Computed values

crystal	symmetry	case	functional	remark	result
WC	P-6m2	WC-type structure, in tension along [0001], other stresses relaxed	r²SCAN	past the first instability in r2SCAN	transverse strain (along [2-1-10], at 15% tensile strain) -2.1 %; transverse strain (along [2-1-10], at 17.5% tensile strain) -2.4 %; transverse strain (along [2-1-10], at 20% tensile strain) -2.7 %; transverse strain (along [2-1-10], at 22.5% tensile strain) -3.1 %; transverse strain (along [2-1-10], at 25% tensile strain) -3.5 %; transverse strain (along [2-1-10], at 27.5% tensile strain) -3.9 %
gallium mononitride	P6₃mc	ordered alloy with scandium at a site fraction x = 1/8 on the gallium sublattice, hexagonal wurtzite, P3m1-symmetric Ga₇ScN₈ cell with no net charge, stretched along [0001], free of lateral and shear stress	r²SCAN	-	transverse strain (along [2-1-10], at 12.9% tensile strain) -1.9 %; transverse strain (along [2-1-10], at 13.3% tensile strain) -1.9 %; transverse strain (along [2-1-10], at 15% tensile strain) -1.8 %
RuSi	Pm-3m	in tension along [211], other stresses relaxed	r²SCAN	-	transverse strain (perpendicular to the load and to [01-1], at 1% tensile strain) -0.4 %; transverse strain (perpendicular to the load and to [01-1], at 2.5% tensile strain) -1.0 %; transverse strain (perpendicular to the load and to [01-1], at 5% tensile strain) -1.7 %
wolfram	Im3̄m	ordered alloy with silicon at a site fraction x = 1/16 on the tungsten sublattice, W₁₅Si cell in Pm-3m, no net charge, uniaxial-stress tension in [100], other stress components zero	r²SCAN	-	transverse strain (along [010], at 14% tensile strain) -4.4 %; transverse strain (along [010], at 15% tensile strain) -4.8 %; transverse strain (along [010], at 16.2% tensile strain) -5.3 %; transverse strain (along [010], at 17.5% tensile strain) -5.8 %
hafnium(III) nitride	Fm3̄m	[111] tensile deformation with full transverse and shear relaxation	r²SCAN	past the first instability in r2SCAN	transverse strain (along [1-10], at 50% tensile strain) -4.6 %